Calculated properties

Task: estimate the PET-MAD-S 1.6 (machine-learned potential) result for tetragonal CsSn4As3 in P4/mmm, No. 123 (remark: doubtful: it relaxed to a cell whose proportions differ from the given one's by over 8%; without LO-TO splitting).
Answer: ω_max(Γ) 166 cm-1

Q: What does DFT (PBE) give for Ca2CoVO6 in P4/mmm?
A: The E_f is -2.27 eV per atom.